DFT (PBEsol) predicts that MgIn2Te4 (P-42m) (remark: doubtful) has a static relative permittivity of 12.6. r2SCAN+D3(BJ)-ATM gives Li2CdI4 (P-42m) a static relative permittivity of 5.6. r2SCAN meta-GGA predicts that CaSiTeO6 (P-6c2) (+4.5% uniaxial strain along [0001], other dimensions held) has a static relative permittivity of 9.6. DFT (PBEsol) predicts that Li2ThSnSe4 (P2/m) (remark: doubtful) has a static relative permittivity of 33.8.